GGA-PBEsol predicts that Nd2O2S (space group No. 164) (on the lattice of Nd2O2Se) has a highest spin magnetic moment among all atomic sites of 2.836 μB.